Computed values

HfZrO4 [Pc], Ga on Hf's site next to Si on Hf's site, polar orthorhombic phase, Hf and Zr in alternate (001) planes, charge 0, spin 1/2, about C1 symmetry, nucleus: Hf with 7 O at 2.10 to 2.27 Å, 3.61 Å from the atom with the most spin; PBEsol on HSE06 geometries (remark: a lower, rearranged state exists); Voronoi spin population of the atom: 0.001 electrons